DFT results

| Formula | Symmetry | System | Theory | Remark | Strain perpendicular to the (001) plane [%] |
|---|---|---|---|---|---|
| Ba₂CaO₉Ti₃ | P4/mmm, No. 123 | +0.5% (001) biaxial strain | PBE | - | -0.341 |
| CoNiSiSn | P4mm, No. 99 | -1% (001) biaxial strain | LDA | doubtful | 1.688 |
| InSnTe₂ | P4/mmm, No. 123 | +1% (001) biaxial strain | r2SCAN | - | -0.361 |
| NbO₆Pb₂Sc | Amm2, No. 38 | -2% (001) biaxial strain | PBEsol | - | 1.698 |
| CeIn₅Rh | P4/mmm, No. 123 | -1.2% (001) biaxial strain | PBE | - | 0.964 |
| W2MoGe3Si3 | I4mm | -2% biaxial strain in the (001) plane | r2SCAN | - | 0.883 |
| Ba₂O₆SnTi | P4/mmm, No. 123 | +1.2% (001) biaxial strain | PBEsol | - | -0.754 |
| BaPbSr2Hf4O12 | I4/mmm | +1% biaxial strain in the (001) plane | r2SCAN | - | -0.474 |
| Ag₂BaSe₂ | I4/mmm, No. 139 | +2% (001) biaxial strain | PBE | - | -1.723 |
| O₆PbSrTi₂ | P4/mmm, No. 123 | -1% (001) biaxial strain | r2SCAN | - | 0.733 |
| TiAl3-type Pd₃V | - | -1.2% (001) biaxial strain | PBEsol | - | 1.453 |
| CGe₂Si | P4̄m2, No. 115 | -1% (001) biaxial strain | PBEsol | - | 0.729 |
| VW | I41/amd | -1.5% biaxial strain in the (001) plane | PBEsol | - | 1.576 |
| CaCu₂O₄ | I4₁/a, No. 88 | -3% (001) biaxial strain | r2SCAN | - | 1.563 |